First-principles data

compound  space group  system  functional  remark  result
the gas-phase ion-pair formation e⁻ + C2F5Br → CF2Br⁺ + CF3⁻ + e⁻  -  parent molecule: bromopentafluoroethane  B2GP-PLYP-D3(BJ)//ωB97X-D3(BJ)  not checked against measurements  0 K thermochemical threshold energy 10.50 eV
bare β-Si3N4(0001)  -  surface Si atom (bonded to 3 N, and to N of the adsorbate; 0.2 Å below the adsorbate-free surface's top heavy atom) beside intact adsorbed SiMe3(NMe2), coverage 0.67 per nm²  PBEsol ΔSCF on r2SCAN+rVV10 geometries  its lab check passed, but had no case like this; the surface is metastable, as it has a lower form; at best metastable, as a reacted form is lower  Si 2p3/2 core-level binding energy (CLBE, from the surface's pre-adsorption vacuum level, aligned to one measured peak) 106.83 eV; E_B(Si 2p3/2) − E_B(substrate Si 2p3/2) 0.10 eV
amorphous form of In2O3  -  In atom (bonded to 5 O; to 6 O without the defect; 2.26 Å from the defect) at an O vacancy (charge 0; the missing O was bonded to 3 In; nearest metals In at 1.5 Å, In at 2.0 Å, In at 2.3 Å, In at 3.4 Å and In at 3.6 Å)  HSE06 on r2SCAN geometries  such values missed their lab check, which had only other elements; a learned potential made the glass; it may ionize in a larger cell  quadrupole coupling constant C_Q of ¹¹⁵In -184 MHz
gaseous Te(tBu)2  -  name: bis(tert-butyl)tellurium  B2GP-PLYP-D3(BJ)//ωB97X-D3(BJ)  not checked against measurements  IP_vert 7.31 eV; adiabatic ionization potential 7.23 eV; adiabatic EA (anion relaxes to weakly associated fragments) 0.03 eV; VDE of the anionic complex of weakly interacting fragments 1.86 eV
bare Ru(0001) versus amorphous SiO2 with 4.1 OH per nm²  -  initial uptake of WCl5 with no inhibitor, precursor at 10 Pa  transition-state theory on rev-vdW-DF2//r2SCAN+rVV10 (no better than guessing on published processes)  this method missed its lab check on sticking probabilities; first steps on ideal surfaces, not a film's selectivity; one patch of a glass that a learned potential made; the slab has a lower form; this approach missed its lab check on selectivity; uptake on Ru(0001) may be too high  log10 of the ratio of the uptake rate on Ru(0001) to that on SiO2 at 250 °C 1.3; log10 of the ratio of the uptake rate on Ru(0001) to that on SiO2 at 400 °C 2.0; log10 of the ratio of the uptake rate on Ru(0001) to that on SiO2 at 550 °C 2.3
zinc-blende SiGe  F-43m  Tc on Si's site, an ordered alloy, net spin 2 μB at charge +1 and 1 μB at charge 0  HSE06  such values missed their lab check  luminescence band width at 0 K for capture of an electron by the defect with charge +1 0.10 eV
amorphous form of InGaZnO4  -  In atom (bonded to 5 O; 2.21 Å from the defect) at an O vacancy (charge +2; the missing O was bonded to 3 In; nearest metals In at 2.1 Å, In at 2.2 Å, In at 2.2 Å, Zn at 3.0 Å and In at 3.2 Å)  r²SCAN  not checked against measurements; a learned potential made the glass; without the cell's charged background, about 0.2 eV higher per unit of positive charge; with the core hole its sign may differ  In 1s XPS binding energy shift (initial-state approximation) referenced to the mean of all In sites in the defect-free film 0.24 eV; In 1s BE shift (initial state only, same atom, defective minus pristine) -0.01 eV
monoclinic HfO2  P21/c  interstitial He, in the lowest form on its migration path  PBEsol  not checked against measurements  minimum principal component of the elastic dipole tensor for q = 0 (positive = expansive) 2.3 eV; second-largest principal component of the elastic dipole tensor for charge state 0 (positive if the defect expands the lattice) 3.2 eV; largest principal value of the elastic dipole tensor in charge state 0 (positive for lattice expansion) 4.7 eV
a-SiCN:H with 39 at.% H (modeled as Si36N22C28H54)  -  reaction Si-N + NH3 → Si-NH2 + H-N of one molecule with one Si-N bond, at one 1.72 Å bond picked as typical, with the attacked Si bonded to 3 N and 1 C, and the leaving N to 1 H and 2 Si at angles of 118° and 128° to the bond  transition-state theory on r2SCAN+rVV10  not checked against measurements; the glass is a bond-switching model; other bonds change too; the highest of 2 saddles; rough, as the saddle's unstable mode wasn't resolved; no tunnelling or back reaction  log10 of the pre-exponential factor in s⁻¹ at 25 °C, including the zero-point contribution 11.6; common logarithm of the rate constant in s⁻¹ at T = 400 °C, given a molecule neighboring the bond -8.4; log10 of the reaction rate per bond in s⁻¹ at 400 °C, in equilibrium with the gas at 1 bar -18.5; log10 of the pre-exponential factor in s⁻¹ at 400 °C, including the zero-point contribution 11.4; common logarithm of the rate constant in s⁻¹ at T = 900 °C, given a molecule neighboring the bond -0.1; log10 of the reaction rate per bond in s⁻¹ at 900 °C, in equilibrium with the gas at 1 bar -8.8
pristine Ru(10-10)  -  (dimethylamino)trimethylsilane adsorbed, 0.92 nm² cell, gas at 10 Pa  transition-state theory on optB88-vdW//r2SCAN+rVV10  not checked against measurements; its electronic state is in doubt; r2SCAN+rVV10's magnetism here may be an artefact  log10(equilibrium coverage) of the molecularly adsorbed species at 250 °C, as a fraction of sites and with reactions neglected -0.1
BaRh3Pb6  Cmcm  r2SCAN structure, axes c < a < b  LAK  -  average Fermi velocity 5.25 ×10⁵ m/s
non-crystalline SiO2 with 4.1 surface OH groups per square nanometer  -  reaction O-H* + Hf(NEtMe)4 → O-Hf(NEtMe)3* + HNEtMe (Hf(NEtMe)4 = tetrakis(ethylmethylamido)hafnium) at a full inhibitor layer of butylphosphonic acid (bound by BuPO3H2 + OH* → PC4H10O3* + H2O; 3.4 per nm²), less one molecule per cell,, 1.45 nm² cell  HSE06-D3(BJ)//r2SCAN+rVV10  not checked against measurements; one patch of a glass that a learned potential made; the separated products may be too high; the slab has a lower form  reaction energy from the separated reactants to the separated products -1.04 eV
Mo  Im-3m  in uniaxial strain normal to (100), lateral lattice held  r²SCAN  past the first instability in r2SCAN  strain energy at 12% tensile strain 266.3 meV/atom; strain energy at 15% tensile strain 388.0 meV/atom; strain energy at 18% tensile strain 519.1 meV/atom; strain energy at 21% tensile strain 655.2 meV/atom; strain energy at 24% tensile strain 794.2 meV/atom; strain energy at 27% tensile strain 934.2 meV/atom
O vacancy capturing one H in amorphous In-Ga-O (In:Ga = 3:1)  -  charge +1, with H bonded to Ga at 1.61 Å, In at 2.06 Å, and 2.55 Å from the nearest O  r²SCAN  a learned potential made the glass; this method's wavenumbers just missed their lab check  highest harmonic vibrational frequency of H 1761 cm-1; q_Bader(H) -0.47 e
Ag(111) substrate with a pseudomorphic Os coating  -  -  RPBE  the same calculation in r2SCAN+rVV10 missed its lab check on wetting  formation energy per atom of monolayer 1 relative to the unstrained bulk metal (negative = wetting) 2.52 eV; ΔE_f (ML 2) per atom vs. unstrained bulk metal -0.24 eV; ΔE_f (ML 3) per atom vs. unstrained bulk metal 0.25 eV; Δγ = (E_ML/sub − E_sub − N E_bulk)/A 5.25 J/m2; first-layer binding energy per atom with respect to isolated gas-phase atoms (positive if bound) 5.08 eV; energy per atom to bury the first monolayer beneath the top substrate layer -0.49 eV
H-passivated Si(111)  -  reaction GaCl3(g) + H* → GaCl2* + HCl(g) (exchange with a surface group; the two bonds swap partners) at a surface Si atom, 1.15 nm² cell  HSE06-D3(BJ)//r2SCAN+rVV10  not checked against measurements  transition-state energy relative to the adsorbed state 1.33 eV; transition state energy with respect to the isolated reactants 0.60 eV; reverse activation energy from the adsorbed products 0.94 eV; max(E_j − E_i) over all states i and later states j of the reaction path, including the desorbed state 1.33 eV